Simulation summary

Q: What does HSE06 on r²SCAN+rVV10 geometries give for cubic rocksalt (B1) GaN with calcium and niobium substituting 25% and 12.5% of the cations, respectively (stress-free, Ga30Ca12Nb6N48 SQS supercell, one configuration) (remark: the same calculation in r2SCAN+rVV10 missed its lab check)?
A: The energy relative to the wurtzite phase is 329.1 meV per formula unit.

Q: What does RPBE ΔSCF on r²SCAN+rVV10 geometries give for an Al atom (in C2H6Al; bonded to 2 C, and to 5 Cu of the surface) of the adsorbed product of the step AlMe3 → AlMe2* + Me* on adsorbate-free Cu (110) facet (coverage 0.93 × 10¹⁴ cm⁻²) (remark: not checked against measurements; the product may have lower forms)?
A: The core-level Al 2p3/2 binding-energy shift (relative to Al bonded to 3 C in gaseous AlMe3, after adding the adsorbate-free surface's work function) is -2.36 eV.